| crystal | system | theory | remark | minimum Te–N distance between central atom and ligand [Å] | maximum centre-to-ligand Te–N distance [Å] | bond angle ∠(N–Te–N) [deg] |
|---|---|---|---|---|---|---|
| gaseous Te(NEtMe)2⁺ | doublet, cation of: bis(ethylmethylamido)tellurium | ωB97X-D3(BJ) | the ion is at best metastable | 1.923 | 1.979 | 101 |